First-principles data

Q: What does PBEsol give for VMnO3F3 (space group #1)?
A: The crystallographic density D_x is 3.90 g/cm^3.